First-principles data

Sb_n cluster (n = 3) adsorbed on a 1T-phase PtSe2 monolayer, most favorable stacked or standing-up configuration
functional: r2SCAN+rVV10
d_min(Sb-Sb) in the cluster: 2.68 Å
shortest distance to a surface Se atom: 2.60 Å
Σq_Bader over the cluster atoms: 0.39 e
cluster-projected net spin moment, Hirshfeld scheme: 0.3 μB
cluster–substrate binding energy excluding the relaxation of the detached cluster (positive = bound): 1.32 eV

Sb_n cluster (n = 2) adsorbed on a 1T-phase HfS2 monolayer, lowest in energy among the flat-lying isomers
functional: r2SCAN+rVV10
d_min(Sb-Sb) in the cluster: 2.49 Å
shortest distance to a surface S atom: 3.48 Å
Σq_Bader over the cluster atoms: 0.11 e
cluster-projected net spin moment, Hirshfeld scheme: 0.0 μB
cluster–substrate binding energy excluding the relaxation of the detached cluster (positive = bound): 0.33 eV

6-atom Sb cluster on H-terminated Ru(0001), H in fcc sites at full monolayer coverage, lowest in energy among the flat-lying isomers
functional: r2SCAN+rVV10
d_min(Sb-Sb) in the cluster: 3.02 Å
shortest distance to a surface H atom: 2.17 Å
Σq_Bader over the cluster atoms: 1.49 e
cluster-projected net spin moment, Hirshfeld scheme: 0.0 μB
cluster–substrate binding energy excluding the relaxation of the detached cluster (positive = bound): 9.37 eV

4-atom antimony cluster adsorbed on the hydrogen-passivated 4H-SiC(0001) surface (one H per outermost Si), most favorable stacked or standing-up configuration
functional: r2SCAN+rVV10
d_min(Sb-Sb) in the cluster: 2.82 Å
shortest distance to a surface H atom: 3.33 Å
Σq_Bader over the cluster atoms: 0.04 e
cluster-projected net spin moment, Hirshfeld scheme: 0.0 μB
cluster–substrate binding energy excluding the relaxation of the detached cluster (positive = bound): 0.41 eV